1. ordered Bi₂Te₀.₇₅S₂.₂₅ (Pm): rVV10 (remark: doubtful: the cell and its end members may not have kept one structure) energy of mixing from Bi2S3 and Bi2Te3 in the Pnma structure 19.48 meV/atom